Calculated properties

We ran LAK on r²SCAN geometries on an O atom (bonded to 1 In and 2 Zn; to 1 In, 1 Ga and 2 Zn without the defect; 2.54 Å from the defect) at an O vacancy (charge 0; the missing O was bonded to 2 In, 1 Ga and 1 Zn; nearest metals Ga at 1.5 Å, Zn at 2.2 Å, In at 2.3 Å, In at 2.8 Å and Ga at 3.3 Å) in InGaZnO4 (amorphous, quench rate = 270 K/ps) (remark: such values missed their lab check; a learned potential made the glass) and found that its nuclear quadrupole coupling constant C_Q of ¹⁷O is -3.67 MHz.